ZrNbN2 [P-6m2], +1% biaxial strain in the (0001) plane by optB88-vdW => volume 11.6 Å³ per atom